Formula & Case & Method & Remark & Bader charge of the Sn atom [e] & Total Bader charge of the ligands [e] & Outward displacement of the Sn atom [Å] & Length of the Sn atom's shortest bond to the surface [Å] & Number of the Sn atom's remaining bonds to the surface \\
\hline
clean rutile SnO$_2$(110) surface & top Sn atom (originally bonded to 5 O) carrying 4 OiPr (the surface has 4 H on its O atoms), 1.29 nm² surface cell & r2SCAN+rVV10 & a state may be metastable; sensitive to the slab's thickness & 2.50 & -2.42 & 2.88 & 2.10 & 1 \\
SnF$_4$(001) surface & top Sn atom (originally bonded to 6 F) carrying 2 OCH3 (the surface has 2 F fewer), 1.65 nm² surface cell & r2SCAN+rVV10 & - & 2.72 & -1.10 & 0.23 & 2.06 & 3 \\